compound; symmetry; method; r2SCAN volume at 300 K including vibrational effects [Å³/atom]
Ir2ZrIn; I4/mmm; r2SCAN, at 300 K with vibrations; 17.22